Computed values

| compound | space group | system | theory | remark | result |
|---|---|---|---|---|---|
| BaAl₂Ge₂ | I4/mmm, No. 139 | cell and coordinates from the r²SCAN meta-GGA | HSE06 + Boltzmann transport with a constant mean free path | the same calculation in r2SCAN missed its lab check | ordinary low-field Hall coefficient R_H for B ∥ a at 295 K (negative for electrons) 28.3 ×10⁻¹⁰ m³/C; low-field ordinary Hall coefficient R_H at 295 K for B ∥ c -3.22 ×10⁻¹⁰ m³/C; ordinary R_H at 295 K (low-field limit, directional average, negative if electron-like) 17.8 ×10⁻¹⁰ m³/C |
| La₄Si₄I₃ | C2/m, No. 12 | r2SCAN-optimized geometry with lattice parameters b < c < a | LAK + Boltzmann transport with a constant relaxation time | the same calculation in r2SCAN missed its lab check on Hall coefficients for a constant mean free path; without dispersion, so weakly bound layers or chains may lie too far apart; may not be converged; so anisotropic that a polycrystal's value can lie far from the mean; numerically unsure, as it hardly conducts in one direction | ordinary R_H at 295 K (low-field limit, directional average, negative if electron-like) -1.25 ×10⁻¹⁰ m³/C |
| Li3Pd | Fm-3m | r2SCAN structure | PBEsol + Boltzmann transport with a constant relaxation time | the same calculation in r2SCAN missed its lab check on Hall coefficients for a constant mean free path | ordinary low-field Hall coefficient R_H at 295 K (negative for electrons) 0.461 ×10⁻¹⁰ m³/C |
| FeB-type YPt | Pnma, No. 62 | r2SCAN-optimized geometry with lattice parameters b < c < a | LAK + Boltzmann transport with a constant mean free path | the same calculation in r2SCAN missed its lab check; a component's sign depends on the scattering that is assumed | ordinary low-field Hall coefficient R_H for B ∥ a at 295 K (negative for electrons) 0.273 ×10⁻¹⁰ m³/C; ordinary R_H at 295 K (H ∥ b, low-field limit, negative if electron-like) -0.561 ×10⁻¹⁰ m³/C; low-field ordinary Hall coefficient R_H at 295 K for B ∥ c 0.785 ×10⁻¹⁰ m³/C; ordinary R_H at 295 K (low-field limit, directional average, negative if electron-like) 0.166 ×10⁻¹⁰ m³/C |
| InTaS₂ | P6₃/mmc, No. 194 | cell and coordinates from the r²SCAN meta-GGA | PBEsol + Boltzmann transport with a constant mean free path | the same calculation in r2SCAN missed its lab check; without dispersion, so weakly bound layers or chains may lie too far apart; so anisotropic that a polycrystal's value can lie far from the mean | ordinary low-field Hall coefficient R_H for B ∥ a at 295 K (negative for electrons) 4.24 ×10⁻¹⁰ m³/C; low-field ordinary Hall coefficient R_H at 295 K for B ∥ c -3.75 ×10⁻¹⁰ m³/C; ordinary R_H at 295 K (low-field limit, directional average, negative if electron-like) 1.58 ×10⁻¹⁰ m³/C |
| Pt5AlP | P4/mmm | r2SCAN structure | PBEsol + Boltzmann transport with a constant mean free path | the same calculation in r2SCAN missed its lab check; a component's sign depends on the scattering that is assumed | ordinary low-field Hall coefficient R_H for B ∥ a at 295 K (negative for electrons) -1.61 ×10⁻¹⁰ m³/C; low-field ordinary Hall coefficient R_H at 295 K for B ∥ c 18.3 ×10⁻¹⁰ m³/C; ordinary R_H at 295 K (low-field limit, directional average, negative if electron-like) 5.02 ×10⁻¹⁰ m³/C |
| Sr3Al2Si2 | Immm | r2SCAN structure, axes a < b < c | LAK + Boltzmann transport with a constant relaxation time | the same calculation in r2SCAN missed its lab check on Hall coefficients for a constant mean free path; a component's sign depends on the scattering that is assumed; so anisotropic that a polycrystal's value can lie far from the mean; numerically unsure, as it hardly conducts in one direction | ordinary low-field Hall coefficient R_H for B ∥ a at 295 K (negative for electrons) 11.0 ×10⁻¹⁰ m³/C; ordinary R_H at 295 K (H ∥ b, low-field limit, negative if electron-like) 1.67 ×10⁻¹⁰ m³/C; low-field ordinary Hall coefficient R_H at 295 K for B ∥ c 5.52 ×10⁻¹⁰ m³/C; ordinary R_H at 295 K (low-field limit, directional average, negative if electron-like) 6.06 ×10⁻¹⁰ m³/C |
| titanium diantimonide | I4/mcm, No. 140 | cell and coordinates from the r²SCAN meta-GGA | LAK + Boltzmann transport with a constant mean free path | the same calculation in r2SCAN missed its lab check | ordinary low-field Hall coefficient R_H for B ∥ a at 295 K (negative for electrons) -70.7 ×10⁻¹⁰ m³/C; low-field ordinary Hall coefficient R_H at 295 K for B ∥ c 28.0 ×10⁻¹⁰ m³/C; ordinary R_H at 295 K (low-field limit, directional average, negative if electron-like) -37.8 ×10⁻¹⁰ m³/C |
| CaRhIn | Pnma, No. 62 | geometry optimized at the r²SCAN level, axis convention b < a < c | LAK + Boltzmann transport with a constant relaxation time | the same calculation in r2SCAN missed its lab check on Hall coefficients for a constant mean free path; a component's sign depends on the scattering that is assumed | ordinary low-field Hall coefficient R_H for B ∥ a at 295 K (negative for electrons) -0.145 ×10⁻¹⁰ m³/C; ordinary R_H at 295 K (H ∥ b, low-field limit, negative if electron-like) -4.02 ×10⁻¹⁰ m³/C; low-field ordinary Hall coefficient R_H at 295 K for B ∥ c 0.248 ×10⁻¹⁰ m³/C; ordinary R_H at 295 K (low-field limit, directional average, negative if electron-like) -1.31 ×10⁻¹⁰ m³/C |
| ScPdSn | P6̄2c, No. 190 | cell and coordinates from the r²SCAN meta-GGA | PBEsol + Boltzmann transport with a constant mean free path | the same calculation in r2SCAN missed its lab check; a component's sign depends on the scattering that is assumed; so anisotropic that a polycrystal's value can lie far from the mean | ordinary low-field Hall coefficient R_H for B ∥ a at 295 K (negative for electrons) 3.93 ×10⁻¹⁰ m³/C; low-field ordinary Hall coefficient R_H at 295 K for B ∥ c 3.39 ×10⁻¹⁰ m³/C; ordinary R_H at 295 K (low-field limit, directional average, negative if electron-like) 3.75 ×10⁻¹⁰ m³/C |
| BaZnGe | P63/mmc | r2SCAN structure | r²SCAN with spin–orbit coupling + Boltzmann transport with a constant relaxation time | the same calculation in r2SCAN missed its lab check on Hall coefficients for a constant mean free path; the mean Hall coefficient's sign depends on the scattering that is assumed; so anisotropic that a polycrystal's value can lie far from the mean | ordinary low-field Hall coefficient R_H for B ∥ a at 295 K (negative for electrons) -11.1 ×10⁻¹⁰ m³/C; low-field ordinary Hall coefficient R_H at 295 K for B ∥ c 77.8 ×10⁻¹⁰ m³/C; ordinary R_H at 295 K (low-field limit, directional average, negative if electron-like) 18.6 ×10⁻¹⁰ m³/C |
| Li₂PdH₂ | I4/mmm, No. 139 | cell and coordinates from the r²SCAN meta-GGA | LAK + Boltzmann transport with a constant mean free path | the same calculation in r2SCAN missed its lab check; so anisotropic that a polycrystal's value can lie far from the mean | ordinary low-field Hall coefficient R_H for B ∥ a at 295 K (negative for electrons) -6.74 ×10⁻¹⁰ m³/C; low-field ordinary Hall coefficient R_H at 295 K for B ∥ c -8.68 ×10⁻¹⁰ m³/C; ordinary R_H at 295 K (low-field limit, directional average, negative if electron-like) -7.38 ×10⁻¹⁰ m³/C |
| YPtAl | Pnma | r2SCAN structure, axes b < a < c | r²SCAN with spin–orbit coupling + Boltzmann transport with a constant relaxation time | the same calculation in r2SCAN missed its lab check on Hall coefficients for a constant mean free path; the mean Hall coefficient's sign depends on the scattering that is assumed | ordinary low-field Hall coefficient R_H for B ∥ a at 295 K (negative for electrons) 4.38 ×10⁻¹⁰ m³/C; ordinary R_H at 295 K (H ∥ b, low-field limit, negative if electron-like) -0.515 ×10⁻¹⁰ m³/C; low-field ordinary Hall coefficient R_H at 295 K for B ∥ c 4.55 ×10⁻¹⁰ m³/C; ordinary R_H at 295 K (low-field limit, directional average, negative if electron-like) 2.80 ×10⁻¹⁰ m³/C |
| γ-molybdenum monocarbide | P6̄m2, No. 187 | cell and coordinates from the r²SCAN meta-GGA | HSE06 + Boltzmann transport with a constant relaxation time | the same calculation in r2SCAN missed its lab check on Hall coefficients for a constant mean free path | ordinary low-field Hall coefficient R_H for B ∥ a at 295 K (negative for electrons) 7.04 ×10⁻¹⁰ m³/C; low-field ordinary Hall coefficient R_H at 295 K for B ∥ c 10.4 ×10⁻¹⁰ m³/C; ordinary R_H at 295 K (low-field limit, directional average, negative if electron-like) 8.16 ×10⁻¹⁰ m³/C |
| Ti₂InN | P6₃/mmc, No. 194 | cell and coordinates from the r²SCAN meta-GGA | HSE06 + Boltzmann transport with a constant relaxation time | the same calculation in r2SCAN missed its lab check on Hall coefficients for a constant mean free path | ordinary low-field Hall coefficient R_H for B ∥ a at 295 K (negative for electrons) -8.32 ×10⁻¹⁰ m³/C; low-field ordinary Hall coefficient R_H at 295 K for B ∥ c -7.35 ×10⁻¹⁰ m³/C; ordinary R_H at 295 K (low-field limit, directional average, negative if electron-like) -8.00 ×10⁻¹⁰ m³/C |
| ScPdSi | Pnma, No. 62 | geometry optimized at the r²SCAN level, axis convention b < a < c | r²SCAN + Boltzmann transport with a constant relaxation time | this method missed its lab check on Hall coefficients for a constant mean free path; so anisotropic that a polycrystal's value can lie far from the mean | ordinary low-field Hall coefficient R_H for B ∥ a at 295 K (negative for electrons) 5.15 ×10⁻¹⁰ m³/C; ordinary R_H at 295 K (H ∥ b, low-field limit, negative if electron-like) 2.94 ×10⁻¹⁰ m³/C; low-field ordinary Hall coefficient R_H at 295 K for B ∥ c 4.63 ×10⁻¹⁰ m³/C; ordinary R_H at 295 K (low-field limit, directional average, negative if electron-like) 4.24 ×10⁻¹⁰ m³/C |
| LaMg₂Pd | Cmcm, No. 63 | at the r2SCAN equilibrium geometry, lattice constants ordered a < c < b | r²SCAN + Boltzmann transport with a constant relaxation time | this method missed its lab check on Hall coefficients for a constant mean free path; the mean Hall coefficient's sign depends on the scattering that is assumed; so anisotropic that a polycrystal's value can lie far from the mean | ordinary low-field Hall coefficient R_H for B ∥ a at 295 K (negative for electrons) 4.72 ×10⁻¹⁰ m³/C; ordinary R_H at 295 K (H ∥ b, low-field limit, negative if electron-like) -3.91 ×10⁻¹⁰ m³/C; low-field ordinary Hall coefficient R_H at 295 K for B ∥ c -8.66 ×10⁻¹⁰ m³/C; ordinary R_H at 295 K (low-field limit, directional average, negative if electron-like) -2.61 ×10⁻¹⁰ m³/C |
| SnMo₆Se₈ | R3̄, No. 148 | cell and coordinates from the r²SCAN meta-GGA | LAK + Boltzmann transport with a constant relaxation time | the same calculation in r2SCAN missed its lab check on Hall coefficients for a constant mean free path; the mean Hall coefficient's sign depends on the scattering that is assumed | ordinary low-field Hall coefficient R_H for B ∥ a at 295 K (negative for electrons) -1.07 ×10⁻¹⁰ m³/C; low-field ordinary Hall coefficient R_H at 295 K for B ∥ c -13.3 ×10⁻¹⁰ m³/C; ordinary R_H at 295 K (low-field limit, directional average, negative if electron-like) -5.15 ×10⁻¹⁰ m³/C |
| Ta₅N₆ | P6₃/mcm, No. 193 | cell and coordinates from the r²SCAN meta-GGA | LAK + Boltzmann transport with a constant relaxation time | the same calculation in r2SCAN missed its lab check on Hall coefficients for a constant mean free path; a component's sign depends on the scattering that is assumed | ordinary low-field Hall coefficient R_H for B ∥ a at 295 K (negative for electrons) -7.83 ×10⁻¹⁰ m³/C; low-field ordinary Hall coefficient R_H at 295 K for B ∥ c -2.02 ×10⁻¹⁰ m³/C; ordinary R_H at 295 K (low-field limit, directional average, negative if electron-like) -5.89 ×10⁻¹⁰ m³/C |
| rutile-type osmium dioxide | - | cell and coordinates from the r²SCAN meta-GGA | LAK + Boltzmann transport with a constant mean free path | the same calculation in r2SCAN missed its lab check; a component's sign depends on the scattering that is assumed | ordinary low-field Hall coefficient R_H for B ∥ a at 295 K (negative for electrons) 5.64 ×10⁻¹⁰ m³/C; low-field ordinary Hall coefficient R_H at 295 K for B ∥ c 2.47 ×10⁻¹⁰ m³/C; ordinary R_H at 295 K (low-field limit, directional average, negative if electron-like) 4.58 ×10⁻¹⁰ m³/C |
| Ca6Ag16N | Im-3m | r2SCAN structure | LAK + Boltzmann transport with a constant mean free path | the same calculation in r2SCAN missed its lab check; the mean Hall coefficient's sign depends on the scattering that is assumed | ordinary low-field Hall coefficient R_H at 295 K (negative for electrons) 9.44 ×10⁻¹⁰ m³/C |
| low-temperature Ni₃Sn₂ | - | geometry optimized at the r²SCAN level, axis convention b < a < c | r²SCAN + Boltzmann transport with a constant relaxation time | this method missed its lab check on Hall coefficients for a constant mean free path | ordinary low-field Hall coefficient R_H for B ∥ a at 295 K (negative for electrons) 1.73 ×10⁻¹⁰ m³/C; ordinary R_H at 295 K (H ∥ b, low-field limit, negative if electron-like) 3.56 ×10⁻¹⁰ m³/C; low-field ordinary Hall coefficient R_H at 295 K for B ∥ c -0.867 ×10⁻¹⁰ m³/C; ordinary R_H at 295 K (low-field limit, directional average, negative if electron-like) 1.48 ×10⁻¹⁰ m³/C |
| La₂InGe₂ | P4/mbm, No. 127 | cell and coordinates from the r²SCAN meta-GGA | r²SCAN with spin–orbit coupling + Boltzmann transport with a constant relaxation time | the same calculation in r2SCAN missed its lab check on Hall coefficients for a constant mean free path; the mean Hall coefficient's sign depends on the scattering that is assumed; so anisotropic that a polycrystal's value can lie far from the mean | ordinary low-field Hall coefficient R_H for B ∥ a at 295 K (negative for electrons) -3.55 ×10⁻¹⁰ m³/C; low-field ordinary Hall coefficient R_H at 295 K for B ∥ c 5.28 ×10⁻¹⁰ m³/C; ordinary R_H at 295 K (low-field limit, directional average, negative if electron-like) -0.607 ×10⁻¹⁰ m³/C |
| Pt3Tl2 | P63/mmc | r2SCAN structure | r²SCAN + Boltzmann transport with a constant mean free path | this method missed its lab check; the mean Hall coefficient's sign depends on the scattering that is assumed; the bands' parts of the mean Hall coefficient nearly cancel, so unequal scattering could change even its sign | ordinary low-field Hall coefficient R_H for B ∥ a at 295 K (negative for electrons) -26.2 ×10⁻¹⁰ m³/C; low-field ordinary Hall coefficient R_H at 295 K for B ∥ c 48.7 ×10⁻¹⁰ m³/C; ordinary R_H at 295 K (low-field limit, directional average, negative if electron-like) -1.20 ×10⁻¹⁰ m³/C |
| V2GeC | P63/mmc | - | r²SCAN + Boltzmann transport with electron-phonon scattering | this method missed its lab check on Hall coefficients for a constant mean free path | ordinary low-field Hall coefficient R_H for B ∥ a at 295 K (negative for electrons) 0.552 ×10⁻¹⁰ m³/C; low-field ordinary Hall coefficient R_H at 295 K for B ∥ c 1.03 ×10⁻¹⁰ m³/C; ordinary R_H at 295 K (low-field limit, directional average, negative if electron-like) 0.711 ×10⁻¹⁰ m³/C; phonon-limited μ_H at 295 K (from directional averages) 2.5 cm² V⁻¹ s⁻¹ |
| Pu2C3-type yttrium sesquicarbide | - | cell and coordinates from the r²SCAN meta-GGA | r²SCAN with spin–orbit coupling + Boltzmann transport with a constant mean free path | the same calculation in r2SCAN missed its lab check | ordinary low-field Hall coefficient R_H at 295 K (negative for electrons) 12.5 ×10⁻¹⁰ m³/C |
| NaCl-type lanthanum bismuthide | - | - | PBEsol + Boltzmann transport with electron-phonon scattering | the same calculation in r2SCAN missed its lab check on Hall coefficients for a constant mean free path; without dispersion, so weakly bound layers or chains may lie too far apart; may not be converged; the functionals disagree on the Hall coefficient's sign | ordinary low-field Hall coefficient R_H at 295 K (negative for electrons) 3.69 ×10⁻¹⁰ m³/C; lattice-scattering-limited Hall mobility at 295 K 8.7 cm² V⁻¹ s⁻¹ |
| LuPtGa | Pnma | r2SCAN structure, axes b < a < c | r²SCAN + Boltzmann transport with a constant relaxation time | this method missed its lab check on Hall coefficients for a constant mean free path; a component's sign depends on the scattering that is assumed; so anisotropic that a polycrystal's value can lie far from the mean | ordinary low-field Hall coefficient R_H for B ∥ a at 295 K (negative for electrons) 4.66 ×10⁻¹⁰ m³/C; ordinary R_H at 295 K (H ∥ b, low-field limit, negative if electron-like) 1.98 ×10⁻¹⁰ m³/C; low-field ordinary Hall coefficient R_H at 295 K for B ∥ c 0.737 ×10⁻¹⁰ m³/C; ordinary R_H at 295 K (low-field limit, directional average, negative if electron-like) 2.46 ×10⁻¹⁰ m³/C |
| LaPd2Al2 | P4/nmm | r2SCAN structure | LAK + Boltzmann transport with a constant relaxation time | the same calculation in r2SCAN missed its lab check on Hall coefficients for a constant mean free path; the mean Hall coefficient's sign depends on the scattering that is assumed; so anisotropic that a polycrystal's value can lie far from the mean | ordinary low-field Hall coefficient R_H for B ∥ a at 295 K (negative for electrons) 0.573 ×10⁻¹⁰ m³/C; low-field ordinary Hall coefficient R_H at 295 K for B ∥ c 1.69 ×10⁻¹⁰ m³/C; ordinary R_H at 295 K (low-field limit, directional average, negative if electron-like) 0.945 ×10⁻¹⁰ m³/C |
| HfPdGa | P-62c | r2SCAN structure | r²SCAN with spin–orbit coupling + Boltzmann transport with a constant relaxation time | the same calculation in r2SCAN missed its lab check on Hall coefficients for a constant mean free path; so anisotropic that a polycrystal's value can lie far from the mean | ordinary low-field Hall coefficient R_H for B ∥ a at 295 K (negative for electrons) -13.5 ×10⁻¹⁰ m³/C; low-field ordinary Hall coefficient R_H at 295 K for B ∥ c -11.4 ×10⁻¹⁰ m³/C; ordinary R_H at 295 K (low-field limit, directional average, negative if electron-like) -12.8 ×10⁻¹⁰ m³/C |
| ZrCu₂P₂ | P3̄m1, No. 164 | cell and coordinates from the r²SCAN meta-GGA | r²SCAN with spin–orbit coupling + Boltzmann transport with a constant mean free path | the same calculation in r2SCAN missed its lab check; the mean Hall coefficient's sign depends on the scattering that is assumed | ordinary low-field Hall coefficient R_H for B ∥ a at 295 K (negative for electrons) -8.83 ×10⁻¹⁰ m³/C; low-field ordinary Hall coefficient R_H at 295 K for B ∥ c 14.2 ×10⁻¹⁰ m³/C; ordinary R_H at 295 K (low-field limit, directional average, negative if electron-like) -1.16 ×10⁻¹⁰ m³/C |
| MgAg₂In | Fm3̄m, No. 225 | cell and coordinates from the r²SCAN meta-GGA | r²SCAN with spin–orbit coupling + Boltzmann transport with a constant relaxation time | the same calculation in r2SCAN missed its lab check on Hall coefficients for a constant mean free path; the lattice has imaginary phonons at 295 K in one or more functionals | ordinary low-field Hall coefficient R_H at 295 K (negative for electrons) 1.54 ×10⁻¹⁰ m³/C |